Q: What does DFT-PBEsol give for AgLaAlCa (P4mm)?
A: The frequency of the lowest Γ-point optical mode (negative values denote imaginary frequencies) is 81.58 cm^-1.

Task: estimate the DFT (LDA) result for GaBaAs (P3m1).
Answer: frequency of the lowest Γ-point optical mode (negative values denote imaginary frequencies) 112.6 cm^-1

Q: What does DFT-r2SCAN give for Al3In2As3P2 (R3m) (-1% (0001) biaxial strain)?
A: The frequency of the lowest Γ-point optical mode (negative values denote imaginary frequencies) is 42.99 cm^-1, the mean electronic dielectric constant ε_∞ is 8.720 and the directionally averaged long-wavelength refractive index is 2.953.

Task: estimate the PET-OMat-S (machine-learned potential) result for Ir2Cd3 (P-3m1) (on the lattice of Ir2In3).
Answer: frequency of the lowest Γ-point optical mode (negative values denote imaginary frequencies) 67.41 cm^-1